Computed values

When GaAl3Sb2As2 (space group R3m) is calculated with AM05, the enthalpy of formation is -0.19 eV atom⁻¹. We ran DFT (PBE) on tetragonal GeAlAsSe (space group P4/mmm, No. 123) and found that its enthalpy of formation is -0.21 eV atom⁻¹.